DFT results

Calculations on the reaction MoCl5 → MoCl4* + Cl* at a full inhibitor layer of aniline (bound by aniline → C6H6N* + H*; 1.4 per nm²) on dried amorphous SiO2, with strained, exposed Si and 1.4 free OH per nm² (1.45 nm² cell) with HSE06-D3(BJ)//r2SCAN+rVV10 (remark: not checked against measurements; its electronic state is in doubt; one patch of a glass that a learned potential made; the slab has a lower form) yield an ETS relative to the separated reactants of 0.43 eV and an activation energy from the adsorbed state of 1.52 eV.